Calculated properties

* HfZrSSe3 (Cm), sheet, 2 layers: HSE06@PBE ionization potential 6.14 eV
* Cs2TlAs (P21/m): HSE06 volume 42.5 Å³/atom
* magnesium dioxide (MgO2) (Pa-3), point defect Ge_Mg, 1 in 16: PBEsol substitution energy 4.66 eV
* Be2HgZnTe4 (P3m1), (11-20) facet, 6.3 Å film: HSE06 ionization potential 5.91 eV
* CuHg2InS4 (Pmn21), Pb substituting for Cu, 1 in 4: PET-OMat-S (machine-learned potential) substitution energy 0.40 eV
* thallium tetracyanoborate (TlBC4N4) (C2/c), point defect P_C, 1 in 16: GAM (remark: doubtful) calculated widest gap near the Fermi level 1.141 eV
* zeta′-Au5Sn, point defect Rh_Sn, 25% Rh: r2SCAN lattice constant a 5.075 Å, lattice constant c 14.52 Å, mean distance from the doped site to its 12 nearest neighbours 2.885 Å, change in volume per atom -2.088 %
* Ti2TaSi2 (P4/mbm), (100) surface, 10.0 Å film: MS1 density of states within about 0.2 eV of the Fermi level 0.798 states/eV per atom
* Y2NiAs2 (P63/mmc), (11-20) surface, 8.1 Å film: r²SCAN+rVV10 surface energy 1.62 J/m2
* FeCo2NiSe6 (R3), point defect V_Se[0] (site 2 of 2), 30-atom cell: vdW-DF-C09 density of states within about 0.4 eV of the Fermi level 0.866 states/eV per atom, spin polarisation near the Fermi level -17.69 %, net spin moment of the cell 5.866 μB, largest spin moment on one atom 2.177 μB
* In4PAsBiSb (Pm): r2SCAN mean distance from Sb to its 4 nearest neighbours 2.813 Å, mean distance from Bi to its 4 nearest neighbours 2.854 Å
* Ag2TeI4 (I4/m), (101) facet, 11.0 Å film: PBEsol calculated band gap 1.49 eV